| Compound | Space group | Method | Remark | ΔE_mix vs. I4/mmm Tl8Al and I4/mmm Tl8Ga [meV per atom] |
|---|---|---|---|---|
| monoclinic ordered Tl8Al0.5Ga0.5 | No. 12 | SOGGA | doubtful: it includes the strain energy of another functional's geometry | 0.006 |